First-principles data

AgHf2Pd3 (P4mm), neutral hafnium-on-palladium antisite defect (next to 1 Ag, 5 Hf and 4 Pd), supercell size: 24 atoms by HSE12s -> DOS within ~0.4 eV of E_F 0.398 states/eV per atom
Ba2Fe2O9PbSr (P-3m1) by BLYP -> DOS within ~0.4 eV of E_F 0.244 states/eV per atom, spin polarisation near the Fermi level -22.66 %, maximum site-projected spin moment 2.953 μ_B
AuSbSn (Pbca) by DFT-PBEsol -> DOS within ~0.4 eV of E_F 0.309 states/eV per atom
Ba3NaO9Ta2 (P-3m1), neutral barium-site vacancy (site 2 of 2), supercell size: 45 atoms by vdW-DF-cx -> DOS within ~0.4 eV of E_F 0.726 states/eV per atom
B4Nb3 (C2/m), substitutional titanium on the niobium site (7-fold site), substituted fraction x = 1/15 by r2SCAN+SOC -> DOS within ~0.4 eV of E_F 0.278 states/eV per atom
CaNbO7Si2 (C2) by DFT-PBEsol -> DOS within ~0.4 eV of E_F 0.591 states/eV per atom
MgMnSn (P4/nmm), Ca substituting for Mg, 1 in 8 by GAM -> DOS within ~0.4 eV of E_F 0.586 states/eV per atom, spin polarisation near the Fermi level -37.07 %, net spin magnetization integrated over the cell 30.34 μ_B, maximum site-projected spin moment 3.840 μ_B
L21 Fe2MnSi, substitutional indium on the iron site, with 25% indium by DFT (LDA) -> DOS within ~0.4 eV of E_F 1.098 states/eV per atom, spin polarisation near the Fermi level 14.30 %, net spin magnetization integrated over the cell 5.466 μ_B, maximum site-projected spin moment 2.432 μ_B
CCaGe2Mo2 (P4/mmm), neutral molybdenum-site vacancy, supercell size: 24 atoms by DFT-r2SCAN -> DOS within ~0.4 eV of E_F 0.509 states/eV per atom
Ba2S4V (P21/m), neutral sulfur-site vacancy (site 2 of 3), supercell size: 28 atoms by DFT-HSE06 -> DOS within ~0.4 eV of E_F 0.025 states/eV per atom, spin polarisation near the Fermi level 99.79 %, net spin magnetization integrated over the cell 6 μ_B, maximum site-projected spin moment 1.649 μ_B
AlAu5Cu4 (P4/mmm), substitutional palladium on the gold site (next to 2 Au and 8 Cu), substituted fraction x = 1/20 by WC -> DOS within ~0.4 eV of E_F 0.281 states/eV per atom
Co4NbZr (F-43m), neutral cobalt-site vacancy, supercell size: 24 atoms by DFT-HSE06 -> DOS within ~0.4 eV of E_F 0.613 states/eV per atom, spin polarisation near the Fermi level 19.52 %, net spin magnetization integrated over the cell 23.9 μ_B, maximum site-projected spin moment 2.076 μ_B
BCo2Ni (C2) by DFT-r2SCAN -> DOS within ~0.4 eV of E_F 0.701 states/eV per atom, spin polarisation near the Fermi level -49.04 %, maximum site-projected spin moment 1.708 μ_B
V2NAs (P63/mmc), Nb substituting for V, 1 in 16 by r2SCAN+D3(BJ) -> DOS within ~0.4 eV of E_F 0.737 states/eV per atom
Au3Ga4La2Mg (P-4m2) by AM05 -> DOS within ~0.4 eV of E_F 0.517 states/eV per atom
BaCu4O4 (P4/nbm), substitutional strontium on the barium site, substituted fraction x = 1/4 by DFT-r2SCAN -> DOS within ~0.4 eV of E_F 0.567 states/eV per atom, spin polarisation near the Fermi level -32.40 %, net spin magnetization integrated over the cell 7.96 μ_B, maximum site-projected spin moment 0.383 μ_B